First-principles data

r2SCAN meta-GGA gives tetragonal PtSr2N2 [I4/mmm] a magnetic moment of 0.0 μ_B/atom.
PBE0 predicts that monoclinic OsAl7Y24O48 [Cm] (remark: the magnetic order is undecided) has a magnetic moment of 0.0 μ_B/atom.
r2SCAN+rVV10 predicts that MgTi4N5 [Immm] has a magnetic moment of 0.0 μ_B/atom.
r2SCAN meta-GGA predicts that orthorhombic BaSeF [Cmce] has a magnetic moment of 0.0 μ_B/atom.
r2SCAN+rVV10 gives monoclinic ReLa2LiO6 [P21/c] a magnetic moment of 0.0 μ_B/atom.
r2SCAN+U predicts that LaMoO4 [C2/c] has a magnetic moment of 0.0 μ_B/atom.
r2SCAN+rVV10 gives orthorhombic GaSr3Ge3 [Imm2] a magnetic moment of 0.0 μ_B/atom.
r2SCAN meta-GGA gives orthorhombic germanium(IV) selenide (GeSe2) [Fdd2] a magnetic moment of 0.0 μ_B/atom.
r2SCAN meta-GGA predicts that monoclinic Pt2Ca5 [C2/c] has a magnetic moment of 0.0 μ_B/atom.
r2SCAN meta-GGA gives monoclinic Al5Co2Ti2Zr2 [P2/m] a magnetic moment of 0.0 μ_B/atom.
r2SCAN+rVV10 predicts that K2ZnF4 [I4/mmm] has a magnetic moment of 0.0 μ_B/atom.
r2SCAN+rVV10 gives ZnRh2O4 [Fd-3m] a magnetic moment of 0.0 μ_B/atom.
rev-vdW-DF2 predicts that CdI2-type magnesium diiodide has a magnetic moment of 0.0 μ_B/atom.
PBE0 predicts that triclinic RuLa4Si5O18 [P1] has a magnetic moment of 0.0 μ_B/atom.
r2SCAN meta-GGA gives tetragonal Zn11Sr [I41/amd] a magnetic moment of 0.0 μ_B/atom.
HSEsol predicts that triclinic Cu3CrSi8P12 [P1] has a magnetic moment of 0.0 μ_B/atom.
r2SCAN meta-GGA gives ScNiBiO [P4/nmm] (remark: the magnetic order is undecided) a magnetic moment of 0.1 μ_B/atom.
r2SCAN meta-GGA gives tetragonal PtTc2Hf3 [P4/mmm] a magnetic moment of 0.0 μ_B/atom.
r2SCAN meta-GGA predicts that orthorhombic PdCa3P2 [Pnma] has a magnetic moment of 0.0 μ_B/atom.
r2SCAN meta-GGA predicts that TbCuZn2 [Cmcm] (remark: 4f moments left out) has a magnetic moment of 0.0 μ_B/atom.
r2SCANh gives NaCu7Ga8O16 [C2/m] a magnetic moment of 0.0 μ_B/atom.
r2SCAN+rVV10 predicts that rhombohedral InDy2Te [R-3m] (remark: 4f moments left out) has a magnetic moment of 0.0 μ_B/atom.
r2SCANh predicts that monoclinic barium bismuth oxide [C2/m] has a magnetic moment of 0.0 μ_B/atom.
r2SCAN meta-GGA predicts that tetragonal InAc2Te [P4/mmm] has a magnetic moment of 0.0 μ_B/atom.